DFT-PBEsol predicts that Co_Fe in bcc elemental iron (1 in 32) has a lattice parameter a of 2.790 Å, a ⟨dNN⟩ (dopant site, 8-fold coordination) of 2.415 Å and a change in average atomic volume of 0.273 %.

PBE+D3(BJ) predicts that a neutral Se interstitial in MoSSe [P-6m2] (36-atom cell) has a theoretical energy separation between the highest filled and lowest empty states of 0.000 eV.